{"compound": "Mo5Ti5Ge3Si3", "space_group": "Cm, monoclinic", "method": "HSE12s", "N(E) within ~0.4 eV of EF [states/eV per atom]": 0.406}